DFT-HSE06 run on hexagonal Sc₃AlN [P6₃/mmc] finished: elastic constant C33 = 211.6 GPa, elastic constant C44 = 35.98 GPa, Poisson's ratio (Hill average) = 0.226, longitudinal speed of sound in a polycrystal = 7.121 km/s, transverse speed of sound in a polycrystal = 4.239 km/s, elastic Debye temperature = 535.8 K
DFT-PBEsol run on tetragonal TmLa₂O₄I [P4/mmm] finished: theoretical band gap = 0.00 eV
MACE-MPA-0 (machine-learned potential) run on orthorhombic Ga₂AlAsP₄ [Amm2] (remark: without LO-TO splitting) finished: highest zone-center phonon frequency = 425 cm-1
DFT-HSE06 run on monoclinic Ga₂AlAsSe₃ [Cm] finished: theoretical band gap = 1.25 eV
SevenNet-l3i5 (machine-learned potential) run on orthorhombic MnIr₂ [Cmmm], +2.4% uniaxial strain parallel to [010] finished: lowest optical phonon at the zone centre (negative if imaginary) = 79.00 cm⁻¹
HSEsol+SOC run on orthorhombic PtNiGeSi [Pmn2₁] finished: density of states within about 0.2 eV of the Fermi level = 0.227 states/eV per atom
DFT-PBEsol run on tetragonal Ti₃In [I4/mmm], +2% [001] uniaxial strain, lateral dimensions fixed (remark: without LO-TO splitting) finished: highest zone-center phonon frequency = 261 cm-1
DFT-r2SCAN run on Sn4Zn2S3Se3 [P3m1] (remark: without LO-TO splitting) finished: highest zone-center phonon frequency = 330 cm-1
DFT-PBEsol run on tetragonal CoAlRuCu [I4/mmm] finished: bulk modulus = 195 GPa
DFT (LDA) run on monoclinic In₂Al₂N₃As [Cm] (remark: doubtful: it includes the strain energy of another functional's geometry) finished: formation energy = -0.54 eV/atom
SG4 run on tetragonal Mg₅PdZn [P4/mmm] (remark: without LO-TO splitting) finished: highest zone-center phonon frequency = 294 cm-1
DFT-PBEsol run on tetragonal CaY₂Ru [P4/mmm] finished: phonon-limited resistivity at 300 K = 17.1 μΩ cm
LAK run on Pb4CdS3Se2 [R3m] finished: theoretical band gap = 1.19 eV
DFT-r2SCAN run on tetragonal In₂P₃N₅ [I4̄m2], at 2 GPa finished: volume = 12.5 Å³/atom
PBEsol+DMFT run on CaMnSi2O6 [R-3], -3% uniaxial strain along [11-20] finished: largest lasting moment of a d shell in the paramagnet = 4.867 μB, largest instantaneous moment of a d shell = 4.880 μB
DFT-HSE06 run on Hf2ScN [P63/mmc] finished: theoretical band gap = 0.00 eV